formula & symmetry & system & functional & remark & result \\
\hline
HfN & P6$_3$/mmc, hexagonal & biaxial ε$_∥$ = +0.5%, (0001) plane & DFT-PBEsol & - & N(E$_F$) 0.270 states/eV per atom; E$_{strained}$ − E$_{unstrained}$ 0.962 meV atom⁻¹; average in-plane stress (tensile positive) 3.202 GPa \\
Cs$_2$S$_3$ & Cmc2$_1$, orthorhombic & - & DFT (r2SCAN) & - & electron band mass 0.68 m_0 \\
Ni$_2$YB$_2$C & I4/mmm, tetragonal & - & WC & doubtful: it includes the strain energy of another functional's geometry & ΔH$_f$ -0.6 eV/atom \\
NbMoS3Se & - & sheet & PW91 & - & average DOS within approximately ±0.2 eV of the Fermi level 0.578 states/eV per atom \\
AlFe$_6$AsN$_2$ & I$\bar{4}$2m, tetragonal & - & DFT-PBE & - & cell parameter a 5.198 angstrom; length of lattice vector c 7.771 angstrom; ρ 7.355 g/cm^3; mean NN distance 2.003 angstrom \\
Ti$_2$SnO$_6$ & C222, orthorhombic & - & DFT-PBE & - & V/N 21 Å^3/atom \\
Ni$_6$CoMn & C2/m, monoclinic & biaxial ε$_∥$ = -0.5%, (001) plane & DFT-PBE & - & average DOS within approximately ±0.2 eV of the Fermi level 1.308 states/eV per atom; spin polarisation near the Fermi level -62.96 %; largest on-site spin moment 3.255 Bohr magnetons; E$_{strained}$ − E$_{unstrained}$ 0.518 meV atom⁻¹; average in-plane stress (tensile positive) -1.510 GPa \\
MoNb$_2$TiN$_4$ & P3m1, trigonal & biaxial ε$_∥$ = -0.5%, (11$\bar{2}$0) plane & DFT (r2SCAN) & - & average DOS within approximately ±0.2 eV of the Fermi level 0.377 states/eV per atom; E$_{strained}$ − E$_{unstrained}$ 1.219 meV atom⁻¹; average in-plane stress (tensile positive) -3.469 GPa \\